Computed values

Crystal; Space group; Case; Method; Result
Ag6GeSO8; I41/amd, No. 141; Pb substitutional on Ag (Pb_Ag) (4-fold site), 1 out of 12; r²SCAN; "lattice constant a 7.007 Å; lattice constant c 18.59 Å; mean distance from the doped site to its 4 nearest neighbours 2.461 Å; change in volume per atom 2.361 %"
Ti4Ru2NiAl9; P4mm, No. 99; -; r²SCAN; "lattice constant a 3.899 Å; lattice constant c 15.52 Å"
Pb4Sn3S7; Cm, No. 8; -; r²SCAN; "lattice constant a 7.234 Å; lattice constant b 4.177 Å; lattice constant c 23.99 Å"
InGa2AlSb4; I-42m, No. 121; -; r²SCAN; "lattice constant a 6.242 Å; lattice constant c 12.51 Å"